At the transition-state theory on RPBE//r2SCAN+rVV10 level, the reaction N2H4(g) → NH2* + NH2* (dissociative adsorption; NH2 goes to the Ga atom and NH2 to the N atom) at two top atoms that face each other across a trough (bare Ga and bare N) on adsorbate-free GaN(10-10) (surface cell area 1.32 nm²) (remark: r2SCAN+rVV10 missed its lab check on barriers) shows a log10(rate/s⁻¹) per free site from the gas at 1 Torr, 700 °C of -3.1, a log10(rate/s⁻¹) per free site from the gas at 1 Torr, 900 °C of -2.1, a log10(rate/s⁻¹) per free site from the gas at 1 Torr, 1100 °C of -1.3, a base-10 logarithm of the rate constant (s⁻¹) at 700 °C, with the adsorbed state as the initial state of 3.3, a base-10 logarithm of the rate constant (s⁻¹) at 900 °C, with the adsorbed state as the initial state of 5.3 and a base-10 logarithm of the rate constant (s⁻¹) at 1100 °C, with the adsorbed state as the initial state of 6.7.

At the transition-state theory on rev-vdW-DF2//r2SCAN+rVV10 level, the etch step (*Si)3Si(CH3) + HCl(g) → (*Si)2SiCl(CH3) + *SiH (HCl breaking the Si-Si back bond) on Si(111) with a monolayer of H (one on each outermost Si atom) (1.15 nm² supercell) (remark: r2SCAN+rVV10 missed its lab check on barriers; a lower path may exist) shows a log10(r/s⁻¹) for barrier crossing per vacant site from the gas at 1 Torr and 25 °C of -22.5, a log10(r/s⁻¹) for barrier crossing per vacant site from the gas at 1 Torr and 250 °C of -11.6, a log10(r/s⁻¹) for barrier crossing per vacant site from the gas at 1 Torr and 600 °C of -5.6, a log10 of the forward rate constant (s⁻¹) at 25 °C, starting from the adsorbed reactant of -16.1 and a log10 of the forward rate constant (s⁻¹) at 250 °C, starting from the adsorbed reactant of -4.3.

At the transition-state theory on rev-vdW-DF2//r2SCAN+rVV10 level, the reaction CH3(g) + H* → CH4(g) (abstraction by a radical) at a surface N atom on H-covered AlN(000-1) (top layer 75% H-covered, surface cell of 1.00 nm²) (remark: r2SCAN+rVV10 missed its lab check on barriers) shows a log10(r/s⁻¹) per free site from the gas at 1 Torr and 1100 °C of 4.0, a log10(r/s⁻¹) per free site from the gas at 1 Torr and 1350 °C of 4.2 and a log10(r/s⁻¹) per free site from the gas at 1 Torr and 1600 °C of 4.3.

At the transition-state theory on HSE06-D3(BJ)//r2SCAN+rVV10 level, the reaction O-SiCl3* + H2 → O-SiHCl2* + HCl (co-reactant's ligand exchange; following O-H* + SiCl4 → O-SiCl3* + HCl; the grafted Si is bonded to one O of the surface) on α-cristobalite SiO₂(101) with a single-silanol density of 4.9 nm⁻² (1.63 nm² surface cell) (remark: r2SCAN+rVV10 missed its lab check on barriers) shows a log10(r/s⁻¹) per free site from the gas at 1 Torr and 100 °C of -25.4, a log10(r/s⁻¹) per free site from the gas at 1 Torr and 200 °C of -19.2, a log10(r/s⁻¹) per free site from the gas at 1 Torr and 300 °C of -15.1 and a log10(r/s⁻¹) per free site from the gas at 1 Torr and 400 °C of -12.2.

According to transition-state theory on HSE06-D3(BJ)//r2SCAN+rVV10, the etch step (*Ge)2(*GeH)Ge• + C2F6(g) → (*Ge)2(*GeH)GeF + CF3(CF2)(g) (the dangling bond taking F from C2F6) on H-terminated Ge(100)-(2×1) (one H per dimer atom) (1.28 nm² supercell) (remark: this method missed its lab check on barriers; semilocal DFT tends to lower or remove radicals' barriers) has a log10(r/s⁻¹) for barrier crossing per vacant site from the gas at 1 Torr and 25 °C of -20.3, a log10(r/s⁻¹) for barrier crossing per vacant site from the gas at 1 Torr and 250 °C of -10.4, a log10(r/s⁻¹) for barrier crossing per vacant site from the gas at 1 Torr and 600 °C of -4.9, a log10 of the forward rate constant (s⁻¹) at 25 °C, starting from the adsorbed reactant of -12.0 and a log10 of the forward rate constant (s⁻¹) at 250 °C, starting from the adsorbed reactant of -1.2.

According to transition-state theory on r2SCAN+rVV10, the reaction Ga(CH3)3(g) → Ga(CH3)2* + CH3* (dissociative adsorption; Ga(CH3)2 goes to the Sb atom and CH3 to the In atom) at two bonded surface atoms (bare In and bare Sb) on clean InSb(110) (1.80 nm² cell) (remark: this method missed its lab check on barriers) has a log10(rate/s⁻¹) per free site from the gas at 1 Torr, 300 °C of 2.6, a log10(rate/s⁻¹) per free site from the gas at 1 Torr, 400 °C of 2.2, a log10(rate/s⁻¹) per free site from the gas at 1 Torr, 500 °C of 1.9, a base-10 logarithm of the rate constant (s⁻¹) at 300 °C, with the adsorbed state as the initial state of 9.7, a base-10 logarithm of the rate constant (s⁻¹) at 400 °C, with the adsorbed state as the initial state of 10.0 and a base-10 logarithm of the rate constant (s⁻¹) at 500 °C, with the adsorbed state as the initial state of 10.3.

According to transition-state theory on r2SCAN+rVV10, the etch step CF4(g) → CF3 (on 1 P) + F (on 1 In) (CF4 breaking its C-F bond) on InP (110) surface, no adsorbates (surface unit cell of 1.47 nm²) (remark: not checked against measurements) has a log10(rate/s⁻¹) per free site, from the gas at 1 Torr and 25 °C of -33.9, a log10(rate/s⁻¹) per free site, from the gas at 1 Torr and 250 °C of -18.0, a log10(rate/s⁻¹) per free site, from the gas at 1 Torr and 600 °C of -9.4, a base-10 logarithm of the forward rate constant in s⁻¹ at 25 °C, with the adsorbed state as the initial state of -27.6, a base-10 logarithm of the forward rate constant in s⁻¹ at 250 °C, with the adsorbed state as the initial state of -10.4 and a base-10 logarithm of the forward rate constant in s⁻¹ at 600 °C, with the adsorbed state as the initial state of -1.2.

According to transition-state theory on HSE06-D3(BJ)//r2SCAN+rVV10 with a CCSD(T) cluster correction, the etch step (*N)2(*NH)SiF + FNO(g) → (*N)2SiF2 + *NH(NO) (FNO breaking the Si-N back bond (to *NH)) on (0001) face of beta-Si₃N₄ bearing 6.0 fluorine atoms and 6.0 NH groups per square nanometer (1.50 nm² supercell) (remark: r2SCAN+rVV10 missed its lab check on barriers; a lower path may exist; this method's largest rise lies between other states) has a log10(r/s⁻¹) for barrier crossing per vacant site from the gas at 1 Torr and 25 °C of -16.7, a log10(r/s⁻¹) for barrier crossing per vacant site from the gas at 1 Torr and 250 °C of -9.4, a log10(r/s⁻¹) for barrier crossing per vacant site from the gas at 1 Torr and 600 °C of -5.4, a log10 of the forward rate constant (s⁻¹) at 25 °C, starting from the adsorbed reactant of -10.2, a log10 of the forward rate constant (s⁻¹) at 250 °C, starting from the adsorbed reactant of -1.5 and a log10 of the forward rate constant (s⁻¹) at 600 °C, starting from the adsorbed reactant of 3.2.

According to transition-state theory on RPBE//r2SCAN+rVV10, the ligand transfer F* + SiCl2(CH3)2 → Cl* + SiFCl(CH3)2, which hands Cl to a top Hf atom (originally bonded to 6 F) on HfOF₂ in the amorphous phase (surface unit cell of 1.39 nm²) (remark: r2SCAN+rVV10 missed its lab check on barriers; one site of one small amorphous model; the barrier may be largely the molecule's release from another site) has a log10(rate/s⁻¹) per free site, from the gas at 1 Torr and 150 °C of -13.3, a log10(rate/s⁻¹) per free site, from the gas at 1 Torr and 250 °C of -10.7 and a log10(rate/s⁻¹) per free site, from the gas at 1 Torr and 350 °C of -9.0.

According to transition-state theory on HSE06-D3(BJ)//r2SCAN+rVV10, the reaction O-H* + InMe3 → O-InMe2* + CH4 (first ligand exchange) on hydroxylated monoclinic ZrO2(-111), with 2.3 terminal OH, 2.3 bridging OH and 2.3 H2O per nm² (1.33 nm² cell) (remark: r2SCAN+rVV10 missed its lab check on barriers) has a log10(rate/s⁻¹) per free site from the gas at 1 Torr, 300 °C of 3.8 and a log10(rate/s⁻¹) per free site from the gas at 1 Torr, 400 °C of 3.2.

According to transition-state theory on HSE06-D3(BJ)//r2SCAN+rVV10, the reaction CH3Cl(g) → CH3* + Cl* (dissociative adsorption) at two neighbouring atoms of a step's edge (bare C and bare C) on 4H-polytype SiC, (0001) surface with bilayer steps, remaining dangling bonds terminated by H (surface cell area 2.62 nm²) (remark: r2SCAN+rVV10 missed its lab check on barriers; a higher saddle may lie on the way; a spin crossing wasn't calculated) has a log10(rate/s⁻¹) per free site from the gas at 1 Torr, 1100 °C of -1.2, a log10(rate/s⁻¹) per free site from the gas at 1 Torr, 1350 °C of -0.5 and a log10(rate/s⁻¹) per free site from the gas at 1 Torr, 1600 °C of 0.1.

At the transition-state theory on HSE06-D3(BJ)//r2SCAN+rVV10 level, the reaction NH3(g) + CH3* → NH2* + CH4(g) (exchange with a surface group; the molecule's H atom bonds to the surface group's C atom, and the rest of the molecule stays on the surface) at a surface Ga atom on otherwise clean GaN(10-10), with one Mg atom in the nearest like top site that isn't bonded to the site (a neighbouring N bears H, 1.32 nm² cell) (remark: not checked against measurements) shows a log10(rate/s⁻¹) per free site from the gas at 1 Torr, 700 °C of 1.8, a log10(rate/s⁻¹) per free site from the gas at 1 Torr, 900 °C of 1.9, a log10(rate/s⁻¹) per free site from the gas at 1 Torr, 1100 °C of 2.0, a base-10 logarithm of the rate constant (s⁻¹) at 700 °C, with the adsorbed state as the initial state of 5.2, a base-10 logarithm of the rate constant (s⁻¹) at 900 °C, with the adsorbed state as the initial state of 6.6 and a base-10 logarithm of the rate constant (s⁻¹) at 1100 °C, with the adsorbed state as the initial state of 7.5.

At the transition-state theory on r2SCAN+rVV10 level, the ligand transfer F* + SiCl3(CH3) → Cl* + SiFCl2(CH3), which hands Cl to a top In atom (originally bonded to 6 F) on (01-12) surface of InF₃ (surface unit cell of 1.17 nm²) (remark: this method missed its lab check on barriers) shows a log10(rate/s⁻¹) per free site, from the gas at 1 Torr and 150 °C of 2.8, a log10(rate/s⁻¹) per free site, from the gas at 1 Torr and 250 °C of 2.5, a log10(rate/s⁻¹) per free site, from the gas at 1 Torr and 350 °C of 2.3, a base-10 logarithm of the forward rate constant in s⁻¹ at 150 °C, with the adsorbed state as the initial state of 8.7, a base-10 logarithm of the forward rate constant in s⁻¹ at 250 °C, with the adsorbed state as the initial state of 9.5 and a base-10 logarithm of the forward rate constant in s⁻¹ at 350 °C, with the adsorbed state as the initial state of 10.0.

At the transition-state theory on ωB97M-V//r2SCAN+rVV10 with a CCSD(T) cluster correction level, the reaction H(g) + F* → HF(g) (abstraction by a radical) at a surface C atom on otherwise hydrogen-terminated diamond(110) (H adsorbed on a neighbouring C atom, 1.07 nm² slab cell) (remark: r2SCAN+rVV10 missed its lab check on barriers) shows a log10(rate/s⁻¹) per free site from the gas at 1 Torr, 700 °C of 0.1, a log10(rate/s⁻¹) per free site from the gas at 1 Torr, 900 °C of 1.1 and a log10(rate/s⁻¹) per free site from the gas at 1 Torr, 1100 °C of 1.8.

At the transition-state theory on RPBE//r2SCAN+rVV10 level, the reaction OH* + MeOH → OMe* + H2O (surface group's replacement) on hydroxylated β-Ga2O3(010), with 5.8 terminal OH and 5.8 bridging OH per nm² (1.37 nm² cell) (remark: not checked against measurements; the barrier may be largely the molecule's release from another site) shows a log10(rate/s⁻¹) per free site from the gas at 1 Torr, 100 °C of -6.3, a log10(rate/s⁻¹) per free site from the gas at 1 Torr, 200 °C of -4.8, a log10(rate/s⁻¹) per free site from the gas at 1 Torr, 300 °C of -3.8 and a log10(rate/s⁻¹) per free site from the gas at 1 Torr, 400 °C of -3.0.

According to transition-state theory on RPBE//r2SCAN+rVV10, the reaction O-Ta(NMe2)4* + H2O → O-Ta(NMe2)3(OH)* + HNMe2 (co-reactant's ligand exchange; following O-H* + Ta(NMe2)5 → O-Ta(NMe2)4* + HNMe2; the grafted Ta is bonded to one O and one OH of the surface) on amorphous Ta₂O₅ with a surface OH concentration of 4.7 per nm² (surface cell area 1.27 nm²) (remark: r2SCAN+rVV10 missed its lab check on barriers; a barrierless path may exist; one patch of a glass that a learned potential made) has a log10(rate/s⁻¹) per free site from the gas at 1 Torr, 100 °C of -5.9, a log10(rate/s⁻¹) per free site from the gas at 1 Torr, 200 °C of -4.3, a log10(rate/s⁻¹) per free site from the gas at 1 Torr, 300 °C of -3.3 and a log10(rate/s⁻¹) per free site from the gas at 1 Torr, 400 °C of -2.5.

At the transition-state theory on rev-vdW-DF2//r2SCAN+rVV10 level, the etch step CH3Cl(g) → CH3 (on 1 O) + Cl (on 1 Al) (CH3Cl breaking its C-Cl bond) on bare α-Al2O3(1-102) (1.22 nm² cell) (remark: not checked against measurements) shows a log10(r/s⁻¹) for barrier crossing per vacant site from the gas at 1 Torr and 250 °C of -6.1, a log10(r/s⁻¹) for barrier crossing per vacant site from the gas at 1 Torr and 600 °C of -2.7, a log10 of the forward rate constant (s⁻¹) at 25 °C, starting from the adsorbed reactant of -12.2, a log10 of the forward rate constant (s⁻¹) at 250 °C, starting from the adsorbed reactant of -1.6 and a log10 of the forward rate constant (s⁻¹) at 600 °C, starting from the adsorbed reactant of 4.1.

According to transition-state theory on r2SCAN+rVV10, the etch step CH3F(g) → CH3 (on 1 Ni) + F (on 1 Ni) (CH3F breaking its C-F bond) on NiO (100) surface, no adsorbates (surface unit cell of 1.38 nm²) (remark: not checked against measurements; no Hubbard U) has a log10(rate/s⁻¹) per free site, from the gas at 1 Torr and 25 °C of -20.8, a log10(rate/s⁻¹) per free site, from the gas at 1 Torr and 250 °C of -10.3, a log10(rate/s⁻¹) per free site, from the gas at 1 Torr and 600 °C of -4.4, a base-10 logarithm of the forward rate constant in s⁻¹ at 25 °C, with the adsorbed state as the initial state of -17.8, a base-10 logarithm of the forward rate constant in s⁻¹ at 250 °C, with the adsorbed state as the initial state of -4.2 and a base-10 logarithm of the forward rate constant in s⁻¹ at 600 °C, with the adsorbed state as the initial state of 3.1.

According to transition-state theory on r2SCAN+rVV10, the reaction H2(g) + Cl* → H* + HCl(g) (exchange with a surface group; the molecule's H atom bonds to the surface group's Cl atom, and the rest of the molecule stays on the surface) at a surface Ga atom on otherwise clean GaP(001)-(2×4) with mixed dimers (an adjacent P capped with H, A_cell = 2.36 nm²) (remark: not checked against measurements) has a log10(r/s⁻¹) per free site from the gas at 1 Torr and 400 °C of -5.1, a log10(r/s⁻¹) per free site from the gas at 1 Torr and 550 °C of -3.5 and a log10(r/s⁻¹) per free site from the gas at 1 Torr and 700 °C of -2.5.

According to transition-state theory on ωB97M-V//r2SCAN+rVV10, the ligand transfer F* + SiH4 → H* + SiH3F, which hands H to a top Hf atom (originally bonded to 5 F and 3 O) on fluorinated monoclinic HfO₂(-111) surface at a F coverage of 18.3 nm⁻² (surface unit cell of 1.31 nm²) (remark: r2SCAN+rVV10 missed its lab check on barriers; the products lie above the transition state; the starting site has a lower form; the surface is metastable, as it has a lower form) has a log10(rate/s⁻¹) per free site, from the gas at 1 Torr and 150 °C of -8.9, a log10(rate/s⁻¹) per free site, from the gas at 1 Torr and 250 °C of -6.8, a log10(rate/s⁻¹) per free site, from the gas at 1 Torr and 350 °C of -5.3, a base-10 logarithm of the forward rate constant in s⁻¹ at 150 °C, with the adsorbed state as the initial state of -2.6, a base-10 logarithm of the forward rate constant in s⁻¹ at 250 °C, with the adsorbed state as the initial state of 0.0 and a base-10 logarithm of the forward rate constant in s⁻¹ at 350 °C, with the adsorbed state as the initial state of 1.7.

At the transition-state theory on rev-vdW-DF2//r2SCAN+rVV10 level, the etch step F2(g) → F (on a further Ge and a further Si) + F (on the site's neighbour Si), with the surface's Ge-Si parted (the first reaction of F2 near the Ge-Si dimer bond of (*Ge)(*Si)(*SiF)GeF) on (100) surface of Si₀.₅Ge₀.₅ in the 2×1 reconstruction with one F at each end of every dimer (at a site with one Ge that starts bonded to F at 1.75, Si at 2.40, Si at 2.47 and Ge at 2.44 Å, 1.22 nm² cell) (remark: r2SCAN+rVV10 missed its lab check on barriers; another bond may react more easily; one random arrangement of the alloy; the saddle may be that of another motion) shows a log10(r/s⁻¹) for barrier crossing per vacant site from the gas at 1 Torr and 25 °C of 4.6, a log10(r/s⁻¹) for barrier crossing per vacant site from the gas at 1 Torr and 250 °C of 4.2 and a log10(r/s⁻¹) for barrier crossing per vacant site from the gas at 1 Torr and 600 °C of 4.2.

At the transition-state theory on HSE06-D3(BJ)//r2SCAN+rVV10 level, the reaction Si2H6(g) → SiH3* + SiH3* (dissociative adsorption; SiH3 goes to the Ga atom and SiH3 to the As atom) at two top atoms that face each other across a trough (bare Ga and bare As) on adsorbate-free GaAs(110) (surface cell area 1.35 nm²) (remark: r2SCAN+rVV10 missed its lab check on barriers) shows a log10(rate/s⁻¹) per free site from the gas at 1 Torr, 400 °C of -4.2, a log10(rate/s⁻¹) per free site from the gas at 1 Torr, 550 °C of -3.2, a log10(rate/s⁻¹) per free site from the gas at 1 Torr, 700 °C of -2.4, a base-10 logarithm of the rate constant (s⁻¹) at 400 °C, with the adsorbed state as the initial state of 0.8, a base-10 logarithm of the rate constant (s⁻¹) at 550 °C, with the adsorbed state as the initial state of 2.8 and a base-10 logarithm of the rate constant (s⁻¹) at 700 °C, with the adsorbed state as the initial state of 4.3.

At the transition-state theory on rev-vdW-DF2//r2SCAN+rVV10 level, the reaction N-Ti(NEtMe)3* + NH3 → N-Ti(NH2)(NEtMe)2* + HNEtMe (co-reactant's ligand exchange; following N-H* + Ti(NEtMe)4 → N-Ti(NEtMe)3* + HNEtMe; the grafted Ti is bonded to one N of the surface) on TiN(111), with a full layer of NH in the places of the next N (surface cell area 0.93 nm²) (remark: r2SCAN+rVV10 missed its lab check on barriers; a lower path may exist) shows a log10(rate/s⁻¹) per free site from the gas at 1 Torr, 100 °C of -18.1, a log10(rate/s⁻¹) per free site from the gas at 1 Torr, 200 °C of -13.8, a log10(rate/s⁻¹) per free site from the gas at 1 Torr, 300 °C of -11.1, a log10(rate/s⁻¹) per free site from the gas at 1 Torr, 400 °C of -9.1, a base-10 logarithm of the rate constant (s⁻¹) at 100 °C, with the adsorbed state as the initial state of -12.5 and a base-10 logarithm of the rate constant (s⁻¹) at 200 °C, with the adsorbed state as the initial state of -7.5.

At the transition-state theory on ωB97M-V//r2SCAN+rVV10 level, the reaction O-La(C5H5)2* + H2O → O-La(C5H5)(OH)* + CpH (co-reactant's ligand exchange; following O-H* + LaCp3 → O-La(C5H5)2* + CpH; the grafted La is bonded to one O and two OH of the surface) on hydroxylated hexagonal La₂O₃(0001) (10.0 OH nm⁻²) (surface cell area 1.20 nm²) (remark: r2SCAN+rVV10 missed its lab check on barriers; the barrier may be largely the molecule's release from another site; the products lie above the transition state; the reference surface relaxed to a lower form; the surface rearranged as it relaxed) shows a log10(rate/s⁻¹) per free site from the gas at 1 Torr, 200 °C of 1.2, a log10(rate/s⁻¹) per free site from the gas at 1 Torr, 300 °C of 1.4, a log10(rate/s⁻¹) per free site from the gas at 1 Torr, 400 °C of 1.6, a base-10 logarithm of the rate constant (s⁻¹) at 100 °C, with the adsorbed state as the initial state of 0.2, a base-10 logarithm of the rate constant (s⁻¹) at 200 °C, with the adsorbed state as the initial state of 3.0 and a base-10 logarithm of the rate constant (s⁻¹) at 300 °C, with the adsorbed state as the initial state of 4.8.